First-principles data

[PET-OMat-S (machine-learned potential)] TaRh2Al5 (I4/mmm, No. 139) (remark: without LO-TO splitting): maximum zone-center phonon frequency (no LO-TO splitting) = 351 cm⁻¹
[HSE06+D3] FeN3O3Br (P63mc, No. 186), pressurized to 2 GPa: lattice parameter a = 7.027 Å, cell length c = 6.001 Å, D_calc = 2.922 g/cm^3, mean NN distance = 1.361 Å, shortest Fe–neighbor distance in the first coordination shell = 1.649 Å, distance from Fe to its farthest first-shell neighbor = 1.649 Å
[optPBE-vdW] CrPSiO (Pmc21), spins up-down-up-down: maximum atom-resolved spin moment = 3.736 μ_B, energy relative to the ferromagnetically initialized state = -265.9 meV per Cr atom
[hybrid DFT (HSE06)] Ti3HfCN3 (P4/mmm), +4.5% uniaxial strain along [110]: N(E) within ~0.2 eV of EF = 0.293 states/eV per atom, total energy per atom referenced to zero strain = 30.58 meV per atom, uniaxial stress (tension positive) = 20.90 GPa
[SCAN] Mg2HfGeO6 (R3, No. 146), +1.2% strain applied along the [0001] axis: electron band mass = 0.48 m₀
[hybrid DFT (HSE06)] In3AlGa2P3Sb3 (P31m): calculated Eg = 0.62 eV
[PET-OMat-S (machine-learned potential)] Ti2Mn2Co2GaAl (P-4m2): incompressibility = 170 GPa
[DFT (r2SCAN)] RbTlSc2Se4 (P-6m2), on the lattice of RbTlSc2S4: isotropic shear modulus μ (Hill approximation) = 36.45 GPa, aggregate Young's modulus Y (VRH) = 94.10 GPa, C11 = 110.5 GPa, C12 = 51.48 GPa, C13 = 55.00 GPa
[RPA@PBEsol] VAu (R-3m) (remark: doubtful: it includes the strain energy of another functional's geometry): energy relative to the P21/m phase = 143.4 meV per atom
[MS-PBEl] PbCl2F (I4/mmm, No. 139): calculated Eg = 0.78 eV
[hybrid DFT (HSE06)] GaInAl2N4 (C2/m, No. 12), lattice fixed to that of ScInAl2N4: calculated Eg = 2.96 eV
[PET-OMat-S (machine-learned potential)] ZrTaFe3Co (R3m, No. 160): incompressibility = 130 GPa
[optPBE-vdW] MoW3NiSi7 (Pmm2, No. 25): cell volume per atom = 15.8 Å³/atom
[HSE03] La2Hf2O5Se2 (I4/mmm, No. 139): calculated direct band gap = 2.593 eV
[DFT (r2SCAN)] Ba2GaO3Br (P4/nmm), at 9 GPa: electron band mass = 0.41 m₀
[r2SCAN+D3(BJ)] LiY2Cu2 (P4/mbm, No. 127): heat of formation = -0.13 eV per atom